Calculated properties

According to rev-vdW-DF2//r²SCAN+rVV10, the etch step (*N)2(*NH)SiH + HF(g) + H2O(g) → (*N)2(*NH)SiF + H2(g) + H2O(g) (HF replacing H, with H2O as the proton's relay) on β-Si3N4(0001) (NH2: 6.0 nm⁻², NH: 6.0 nm⁻²) (1.50 nm² cell) (remark: r2SCAN+rVV10 missed its lab check on barriers; a higher saddle may lie on the way) has an Ea (from the adsorbed state) of 1.84 eV, a transition-state energy relative to the separated reactants of 0.62 eV and an Ea,rev (from adsorbed products) of 2.60 eV.